Simulation summary

Calculations on Sn2Ge3SeTe4 (space group R3m, no. 160) ((11-20)-plane biaxial strain: -0.8%) with r2SCAN+rVV10 yield a lattice parameter a of 4.212 Å, a c of 54.04 Å, a density of 6.231 g/cc, a ⟨d_NN⟩ of 2.858 Å, a shortest bond length from Sn to its first coordination sphere of 2.822 Å and a distance from tin to the furthest atom in its first coordination sphere of 3.245 Å.
With PBEsol, we obtain for ZnHf2C (space group P63/mmc, no. 194) a volume of 15.9 Å^3/atom.
Calculations on Ta2Nb (space group Fd-3m, no. 227) with PBEsol+DMFT yield a highest long-lived on-site d-electron moment in the paramagnetic (PM) phase of 0.103 Bohr magnetons, a largest instantaneous d-shell magnetic moment of 1.758 Bohr magnetons and a quasiparticle mass enhancement of 1.045.
With r2SCAN+D3(BJ), we obtain for GeAlSbSe (space group P3m1, no. 156) a volume of 27.5 Å^3/atom.